Simulation summary

CsGaOSe (Pmm2)
functional: DFT (PBE)
density of states within about 0.2 eV of the Fermi level: 0.205 states/eV per atom
mean Fermi velocity: 3.378 10⁵ m/s

GePb₄Sn (P3m1), external pressure of 0.5 GPa
functional: r2SCAN meta-GGA
density of states within about 0.2 eV of the Fermi level: 0.194 states/eV per atom

BeFeNi₂ (P4/mmm), (001)-plane biaxial strain: +1.5%
functional: DFT (PBE)
density of states within about 0.2 eV of the Fermi level: 0.554 states/eV per atom
spin polarisation near the Fermi level: -23.56 %
largest spin moment on one atom: 2.657 μB
energy relative to the unstrained cell: 3.208 meV/atom
mean in-plane stress, positive in tension: 3.071 GPa

HfPtSe₆Ti (P3m1)
functional: PBE+D3(BJ)
density of states within about 0.2 eV of the Fermi level: 0.226 states/eV per atom

TlGaAlSb3 (P3m1)
functional: PW91
remark: doubtful
density of states within about 0.2 eV of the Fermi level: 0.040 states/eV per atom

WP (P-6m2), +2% uniaxial strain along [11-20], other dimensions held
functional: DFT (PBE)
density of states within about 0.2 eV of the Fermi level: 0.426 states/eV per atom
mean Fermi velocity: 6.248 10⁵ m/s
energy relative to the unstrained cell: 6.222 meV/atom
uniaxial stress, positive in tension: 6.777 GPa

NaSn₃ (Pm3̄m)
functional: DFT (PBEsol)
remark: doubtful
density of states within about 0.2 eV of the Fermi level: 0.431 states/eV per atom
mean Fermi velocity: 7.102 10⁵ m/s

GeSi₄Sn₃ (Cm), (001)-plane biaxial strain: -1.5%
functional: r2SCAN meta-GGA
density of states within about 0.2 eV of the Fermi level: 0.104 states/eV per atom
energy relative to the unstrained cell: 4.802 meV/atom
mean in-plane stress, positive in tension: -1.949 GPa

V₂W₃ (C2/m)
functional: DFT (PBEsol)
density of states within about 0.2 eV of the Fermi level: 0.634 states/eV per atom

AuSb₂ (Fm3̄m), in the AuGa₂ lattice
functional: DFT (PBE)
density of states within about 0.2 eV of the Fermi level: 0.371 states/eV per atom
elastic constant C11: 279.6 GPa
elastic constant C12: 259.1 GPa
elastic constant C44: -24.16 GPa

SiSr (Cmcm)
functional: LAK
density of states within about 0.2 eV of the Fermi level: 0.270 states/eV per atom
mean Fermi velocity: 3.861 10⁵ m/s

InScMn2O6 (P-3m1), no spin
functional: DFT (PBE)
density of states within about 0.2 eV of the Fermi level: 0.664 states/eV per atom

NbO₆Sr₂Ti (P4/mmm), +1.6% biaxial strain parallel to (100), zero out-of-plane strain
functional: DFT (PBE)
density of states within about 0.2 eV of the Fermi level: 0.214 states/eV per atom
energy relative to the unstrained cell: 8.168 meV/atom
mean in-plane stress, positive in tension: 6.045 GPa

hexagonal MoP, (0001)-plane biaxial strain: +1.2%
functional: WC
density of states within about 0.2 eV of the Fermi level: 0.415 states/eV per atom
mean Fermi velocity: 5.921 10⁵ m/s

NiAs-type MoN (P63/mmc), +4.5% biaxial strain in the (0001) plane
functional: DFT-LDA
density of states within about 0.2 eV of the Fermi level: 0.522 states/eV per atom
mean Fermi velocity: 6.137 10⁵ m/s

PtTl₄ (Im3̄m), external pressure of 1 GPa
functional: DFT (PBEsol)
density of states within about 0.2 eV of the Fermi level: 0.600 states/eV per atom

PbSc₂ (P6₃/mmc)
functional: SCAN
density of states within about 0.2 eV of the Fermi level: 1.557 states/eV per atom

SnZn₅ (R32), external pressure of 15 GPa
functional: DFT (PBEsol)
density of states within about 0.2 eV of the Fermi level: 0.299 states/eV per atom

CSiTa₂ (Pmmn), external pressure of 3 GPa
functional: DFT (PBE)
density of states within about 0.2 eV of the Fermi level: 0.526 states/eV per atom

IrOsSe₄ (P2/m)
functional: rVV10
density of states within about 0.2 eV of the Fermi level: 0.996 states/eV per atom

BrFePRb (Cc)
functional: revPBE
remark: doubtful
density of states within about 0.2 eV of the Fermi level: 0.730 states/eV per atom

BaGeTi (P4/nmm), (001)-plane biaxial strain: -1.6%
functional: revPBE
density of states within about 0.2 eV of the Fermi level: 1.233 states/eV per atom

Cr (Im3̄m)
functional: DFT (PBE)
remark: doubtful
density of states within about 0.2 eV of the Fermi level: 0.701 states/eV per atom
mean Fermi velocity: 5.163 10⁵ m/s
shear modulus (Hill average): 125.7 GPa
Young's modulus (Hill average): 324.7 GPa
elastic constant C11: 492.8 GPa
elastic constant C12: 142.8 GPa
lab value: shear modulus = 115.3 GPa (bcc), Young's modulus = 279.1 GPa (293 K), C11 = 350 GPa (bcc, single crystal, 298 K), C12 = 66 GPa (single crystal)

AgCdCu (Imma)
functional: PBE+SOC
density of states within about 0.2 eV of the Fermi level: 0.346 states/eV per atom

MoNb₃Ru₄ (Pmmm), external pressure of 20 GPa
functional: DFT (PBEsol)
density of states within about 0.2 eV of the Fermi level: 1.222 states/eV per atom

Fe3PdN (Pm-3m)
functional: DFT (PBE)
density of states within about 0.2 eV of the Fermi level: 0.848 states/eV per atom
spin polarisation near the Fermi level: -57.79 %
largest spin moment on one atom: 2.469 μB

Ruddlesden-Popper MoO₄Sr₂
functional: rSCAN
density of states within about 0.2 eV of the Fermi level: 0.332 states/eV per atom

NiMo (Pm-3m), on the lattice of NiFe
functional: PW91
density of states within about 0.2 eV of the Fermi level: 1.352 states/eV per atom
mean Fermi velocity: 3.758 10⁵ m/s
largest spin moment on one atom: 0.000 μB

GaInN₂ (P4/mmm), in the GaScN₂ lattice
functional: PW91
remark: doubtful
density of states within about 0.2 eV of the Fermi level: 0.091 states/eV per atom

AgCo (R3̄m)
functional: WC
density of states within about 0.2 eV of the Fermi level: 1.064 states/eV per atom
mean Fermi velocity: 3.384 10⁵ m/s
spin polarisation near the Fermi level: -71.84 %
largest spin moment on one atom: 1.861 μB

FeMnSi₄ (I422), in the MnFeGe₄ lattice
functional: DFT (PBEsol)
density of states within about 0.2 eV of the Fermi level: 0.526 states/eV per atom
spin polarisation near the Fermi level: -17.36 %
largest spin moment on one atom: 1.310 μB

Lu₂Y (R3̄m)
functional: LAK
density of states within about 0.2 eV of the Fermi level: 1.508 states/eV per atom
mean Fermi velocity: 2.656 10⁵ m/s